Simulation summary

Formula	Symmetry	System	Theory	Result
NbMo	#221	-	HSE12s	density of states within about 0.2 eV of the Fermi level 0.521 states/eV per atom; mean Fermi velocity 9.215 10⁵ m/s; shear modulus (Hill average) 61.04 GPa; Young's modulus (Hill average) 168.8 GPa; elastic constant C11 417.2 GPa; elastic constant C12 150.9 GPa
BAl3Sb2As2	Cmm2	-	DFT (PBEsol)	density of states within about 0.2 eV of the Fermi level 0.029 states/eV per atom
Al2TaC2	#71	at 3 GPa	r2SCAN-L	density of states within about 0.2 eV of the Fermi level 0.378 states/eV per atom
Ta2CoNiSi4	#6	-	optPBE-vdW	density of states within about 0.2 eV of the Fermi level 0.410 states/eV per atom
Co4Fe	#166	-	r2SCAN meta-GGA	density of states within about 0.2 eV of the Fermi level 0.643 states/eV per atom; spin polarisation near the Fermi level -60.09 %; largest spin moment on one atom 2.840 μB
Ti3Co5	#65	-	BEEF-vdW	density of states within about 0.2 eV of the Fermi level 0.620 states/eV per atom; spin polarisation near the Fermi level -17.83 %; largest spin moment on one atom 0.577 μB
Sr2Pt3AuGa4	P-4m2	-	LAK	density of states within about 0.2 eV of the Fermi level 0.458 states/eV per atom
Ti2Co3Cu2	R3m	-	N12	density of states within about 0.2 eV of the Fermi level 1.227 states/eV per atom; spin polarisation near the Fermi level -29.52 %; largest spin moment on one atom 1.552 μB